DFT results

DFT-r2SCAN gives tetragonal TiW4Ru5 (space group P4/mmm) (+2.4% biaxial strain parallel to (001)) a density of states within about 0.2 eV of the Fermi energy of 0.868 states/eV per atom and a mean in-plane stress σ∥ (positive = tensile) of 9.227 GPa.
MACE-MPA-0+D3(BJ) (machine-learned potential) gives Sc3TaO7 (space group C2221) (+1.6% biaxial strain in the (010) plane, other dimensions held) a strain energy Es of 7.084 meV per atom and a mean in-plane stress σ∥ (positive = tensile) of 5.822 GPa.
B3LYP predicts that orthorhombic Pb3HfTi2O9 (space group Cmmm) (2 GPa) has a computed band gap Eg of 3.58 eV.
PET-OMAD-S+D3(BJ) (machine-learned potential) gives tetragonal ordered InAs0.5Sb0.5 (space group P-4m2) an elastic stiffness coefficient c44 of 29.79 GPa, a Poisson's ratio (Voigt–Reuss–Hill average) of 0.314, a Vickers hardness (empirical model) of 3.379 GPa, a polycrystalline longitudinal sound velocity of 3.754 km s⁻¹, a S-wave velocity of the polycrystalline material of 1.957 km s⁻¹ and a θD from the mean sound velocity of 209.1 K.
rigid-ion Morse (force field) gives SnSi2O6 (space group C2) (+0.75% biaxial strain in the (001) plane) a strain energy Es of 0.287 meV per atom and a mean in-plane stress σ∥ (positive = tensile) of 0.422 GPa.
DFT-r2SCAN gives hexagonal CdSc2SnO6 (space group P-6m2) (lattice parameters set to CdIn2SnO6 values) an average nearest-neighbor distance ⟨dNN⟩ of 2.065 angstrom and a mean distance d_avg of the 6 nearest atoms from the Sc site of 2.271 angstrom.
DFT-r2SCAN predicts that CoIr2Ni5Si8 (space group Pm) has a density of states within about 0.4 eV of the Fermi energy of 0.278 states/eV per atom.
vdW-DF-cx gives TiSn3S3Se5 (space group P3m1) (+0.5% biaxial strain in the (0001) plane) (remark: doubtful: the gap is so narrow that the bands may be inverted) a me* of 0.74 mₑ.
PET-MAD-S 1.6 (machine-learned potential) predicts that an isolated sheet of ordered Ta0.75Nb0.25S2 (remark: without LO-TO splitting) has an ω_max(Γ) of 362 cm^-1.
r²SCAN+rVV10 predicts that trigonal Ge2InSbTe5 (space group P3m1) (uniaxial strain ∥ [1-100]: +0.8%) has a mean transverse normal strain of -0.284 %.
DFT-PBE predicts that CuInO2 (space group P4mm) has a density of states within about 0.2 eV of the Fermi energy of 0.384 states/eV per atom and a Fermi-surface average of vF of 4.773 10⁵ m/s.
DFT-PBEsol gives rhombohedral NiFe (space group R-3m) (+0.5% biaxial strain parallel to (0001)) a computed band gap Eg of 0.00 eV.
MACE-MPA-0 (machine-learned potential) predicts that BeCu3O4 (space group Cm) has a modulus of rigidity (Hill average) of 34.96 GPa and a modulus of elasticity (Hill average) of 96.81 GPa.
DFT-PBEsol predicts that tetragonal In4Te2SeS (space group I-4m2) (+1.5% biaxial strain parallel to (001)) has a volume per atom of 26.9 Å^3/atom.
DFT-PBE gives CeCo2GeSi (space group I4mm) a computed band gap Eg of 0.00 eV.
HSEsol gives trigonal ordered Sn0.0625Ge0.9375 (space group P3m1) a computed band gap Eg of 0.00 eV.